Computed values

SOGGA predicts that Ca2CuO3 (dicalcium cuprate) in Immm has a near-Fermi-level density of states (DOS, window half-width ≈ 0.4 eV) of 0.127 states/eV per atom. GAM gives Hf5Ga2N3 in R-3m a near-Fermi-level density of states (DOS, window half-width ≈ 0.4 eV) of 0.323 states/eV per atom. r2SCAN+SOC predicts that a neutral H interstitial in Sn2Si3 in Cm (30-atom cell) has a near-Fermi-level density of states (DOS, window half-width ≈ 0.4 eV) of 0.130 states/eV per atom. HSE06 predicts that a neutral B antisite on the C site in YPdBC in P4/nmm (32-atom simulation cell) has a near-Fermi-level density of states (DOS, window half-width ≈ 0.4 eV) of 0.154 states/eV per atom. LDA predicts that Cu substituting for Ag in Au3Ag in Cmmm (1 in 8) has a near-Fermi-level density of states (DOS, window half-width ≈ 0.4 eV) of 0.269 states/eV per atom. HSE06 gives a neutral Ge antisite on the Pd site (next to 4 Ge, 4 Ni, 4 Pd and 1 Si) in Pd2Ni2GeSi in P4mm (24-atom simulation cell) a near-Fermi-level density of states (DOS, window half-width ≈ 0.4 eV) of 0.259 states/eV per atom. vdW-DF-cx gives La2MnPt3As4 in P-4m2 (remark: not the ground state) a near-Fermi-level density of states (DOS, window half-width ≈ 0.4 eV) of 0.499 states/eV per atom, a spin polarisation in the vicinity of the Fermi level of -33.05 % and a highest spin magnetic moment among all atomic sites of 3.510 Bohr magnetons. r2SCAN gives LaY5Bi6 in C2/m a near-Fermi-level density of states (DOS, window half-width ≈ 0.4 eV) of 0.125 states/eV per atom. OFR2 predicts that corundum-type vanadium sesquioxide has a near-Fermi-level density of states (DOS, window half-width ≈ 0.4 eV) of 0.612 states/eV per atom, a spin polarisation in the vicinity of the Fermi level of 85.55 % and a highest spin magnetic moment among all atomic sites of 1.871 Bohr magnetons. In the lab, V2O3 (R-3c) shows an ordered moment of 1.2 μB (for V). r2SCAN+SOC gives Nb substituting for Sc in ScRhIn5 in P4/mmm (1 in 4) a near-Fermi-level density of states (DOS, window half-width ≈ 0.4 eV) of 0.363 states/eV per atom. HSE06 predicts that Sc substituting for Ti (12-fold site) in Ti2As in P31m (1 in 18) has a near-Fermi-level density of states (DOS, window half-width ≈ 0.4 eV) of 0.552 states/eV per atom. HSEsol gives MgScPt4Si2 in Amm2 a near-Fermi-level density of states (DOS, window half-width ≈ 0.4 eV) of 0.238 states/eV per atom. HSE06 predicts that Li on the Ag site (site 3 of 5) in PdAg5Sn2 in P3m1 (20% Li-doped) has a near-Fermi-level density of states (DOS, window half-width ≈ 0.4 eV) of 0.281 states/eV per atom. HSEsol predicts that the neutral Al vacancy in GaAlNAs in P2221 (32-atom simulation cell) has a near-Fermi-level density of states (DOS, window half-width ≈ 0.4 eV) of 0.138 states/eV per atom. PBEsol gives Mn on the Al site in CsCl-type iron monoaluminide (substitution level 1/16) a near-Fermi-level density of states (DOS, window half-width ≈ 0.4 eV) of 1.175 states/eV per atom, a spin polarisation in the vicinity of the Fermi level of -44.82 %, a cell spin magnetic moment of 12.12 Bohr magnetons and a highest spin magnetic moment among all atomic sites of 1.907 Bohr magnetons. LDA predicts that Ti2Mo2S7Te in P3m1 has a near-Fermi-level density of states (DOS, window half-width ≈ 0.4 eV) of 0.396 states/eV per atom, a spin polarisation in the vicinity of the Fermi level of 5.84 % and a highest spin magnetic moment among all atomic sites of 0.338 Bohr magnetons.